According to HSE06+BSE, tetragonal PbTiO3 [P4mm] has an E_b (lowest direct exciton) of 0.478 eV and a refractive index at 589 nm including excitonic effects of 2.543. When it is measured, the refractive index is 2.75 (tetragonal, at 589 nm).
At the HSE06+BSE level, LiIO3 [P63] shows an E_b (lowest direct exciton) of 1.218 eV, a lowest bright exciton energy of 4.261 eV and a refractive index at 589 nm including excitonic effects of 2.038. Measurements on LiIO3 (P63) find a refractive index of 1.883 (hexagonal, at 633 nm).
According to HSE06+BSE, Al2TiO5 [Cmcm] (same cell size and shape as Sc2TiO5) has an E_b (lowest direct exciton) of 0.879 eV, a lowest bright exciton energy of 3.678 eV and a refractive index at 589 nm including excitonic effects of 2.123. Measurements on unstrained Al2TiO5 (orthorhombic, Cmcm) find a refractive index of 1.98 (at 589 nm, least principal value).
According to HSE06+BSE, BaSrS2O8 [R-3] (at 5 GPa) has an E_b (lowest direct exciton) of 1.068 eV, a lowest bright exciton energy of 7.218 eV and a refractive index at 589 nm including excitonic effects of 1.734.
At the HSE06+BSE level, ordered Cs0.5K0.5Cl [R-3m] shows an E_b (lowest direct exciton) of 1.609 eV, a lowest bright exciton energy of 2.789 eV and a refractive index at 589 nm including excitonic effects of 1.615.
According to HSE06+BSE, SiO2 [P21] (at 16 GPa) has an E_b (lowest direct exciton) of 0.913 eV and a refractive index at 589 nm including excitonic effects of 1.683. Experiment gives SiO2 (cristobalite) at ambient pressure a refractive index of 1.487 (at 589 nm). Experiment gives SiO2 (α-quartz, P3121) at ambient pressure an exciton binding energy of 0.6 eV (single crystal, approximate, absorption edge minus first exciton peak).
According to HSE06+BSE, o-HfO2 [Pca2_1] (-0.5% axial strain in the [100] direction) has an E_b (lowest direct exciton) of 0.604 eV, a lowest bright exciton energy of 5.729 eV and a refractive index at 589 nm including excitonic effects of 2.247. Experimentally, unstrained HfO2 (phase not stated) has a refractive index of 1.95 (infrared).
According to HSE06+BSE, Ba2CuO2Br [R-3m] has an E_b (lowest direct exciton) of 1.222 eV, a lowest bright exciton energy of 2.748 eV and a refractive index at 589 nm including excitonic effects of 2.000.
According to HSE06+BSE, ordered Ga0.5Al0.5BN2 [R3m] (under biaxial strain of +2% in the (0001) plane) has an E_b (lowest direct exciton) of 0.405 eV, a lowest bright exciton energy of 4.418 eV and a refractive index at 589 nm including excitonic effects of 2.249.